Crystal  Symmetry  Functional  Volume [Å³/atom]
CsZnTlF4  I4mm  rMS-RPBEl  20.6
trigonal CdSnSe  P3m1, trigonal  HISS  25.7